When FeNi₃Ge₄ (Pm, no. 6) is calculated with DFT-r2SCAN, the K_0 is 132 GPa. When Zn₃Fe₂SiS₈ (P2₁, no. 4) is calculated with DFT-r2SCAN, the V/N is 20.8 Å3/atom.